Computed values

Calculations on a surface Co atom (bonded to 9 Co, and to I and Hf of the adsorbate; level with the adsorbate-free surface's top heavy atom; one of 2 alike) beside intact adsorbed HfI4 on adsorbate-free Co(0001) (surface concentration Γ = 1.19 nm⁻²) with r²SCAN ΔSCF on r²SCAN+rVV10 geometries (remark: its lab check passed, but had no case like this; about the mean of a spin-split line) yield a Co 2p3/2 binding energy shift relative to the substrate peak of -0.11 eV, a Co 2p3/2 core-level shift excluding final-state screening, relative to the same line of the substrate of -0.13 eV and a final-state term of ΔEB(Co 2p3/2) relative to the substrate peak of 0.02 eV.